Calculated properties

When the Si–Ta complex (Si(Zr)–Ta(Zr)) in monoclinic ZrO2 (charge 0, spin 1/2, about C1 symmetry, nucleus: Ta with 7 O at 1.95 to 2.27 Å, part of the defect, 3.74 Å from the atom with the most spin) is calculated with hybrid DFT (HSE06) (remark: transition-metal guests' couplings missed their lab check; this charge is never the stable one; the isotropic part lacks core polarization; in a test radical the isotropic part was over 25% off the all-electron value), the ¹⁸¹Ta anisotropic hyperfine parameter b (A∥ = a + 2b) is -1.01 MHz.